DFT results

transition-state theory on optB88-vdW//r²SCAN+rVV10 (no better than guessing on published processes) gives the initial uptake of Si2H6 with no inhibitor on bare Si(100), with buckled dimers (p(2×2)) versus methylated amorphous SiO2 (a model of SiOCH), with 2.8 Si-CH3 and 1.4 OH per nm² (under 10 Pa of precursor) (remark: r2SCAN+rVV10 missed its lab check on sticking probabilities; first steps on ideal surfaces, not a film's selectivity; one patch of a glass that a learned potential made; the slab may have a lower form; this approach missed its lab check on selectivity) a log10 of the uptake rate on bare Si over that on SiOCH (400 °C) of 9.8.
rev-vdW-DF2 gives RuP3 (P-1) (remark: on a k-mesh that can miss the band edges) a calculated band gap of 1.02 eV.
optB88-vdW//rev-vdW-DF2 gives *CH$_2$CHCHCH + *O → *CH$_2$CHCHC + *OH on Ru(10$\bar{1}$1) (remark: the same calculation in rev-vdW-DF2 missed its lab check) an activation barrier from the separately adsorbed reactants of 1.09 eV.
r²SCAN-D4//ωB97X-D3(BJ) predicts that dissociative electron attachment to gas-phase Co(CO)(NO)(PH$_3$) producing Co(CO)(NO)⁻ and PH$_3$ (remark: not checked against measurements) has a thermochemical threshold energy at 0 K of -0.10 eV.